According to r²SCAN+rVV10, Fm-3m PbS(100) with a Cmce Ba5Sb4(100) overlayer has a work of separation of 0.69 J/m², a shortest distance across of 2.93 Å and an interface dipole of 0.25 eV. According to r2SCAN, Si(001)/HfSi2(010) heterointerface with Sb atoms occupying Si sites (at a coverage of 1.69 × 10¹⁴ atoms cm⁻²) (remark: an idealized interface; this method failed its lab check) has an electron barrier of 0.10 eV and a hole barrier of 0.68 eV. At the r²SCAN+rVV10 with HSE06 band edges level, Fm-3m BaO(100) with an I4_1/amd NbBO4(110) overlayer shows a valence offset (film less substrate) of -3.16 eV and a conduction offset (film less substrate) of -2.08 eV. At the dielectric-dependent PBE0 level, a-Ti2Y2O7 deposited on single-layer MoS2 (remark: a learned potential made the glass; this method failed its lab check) shows a calculated insulator gap of 5.221 eV.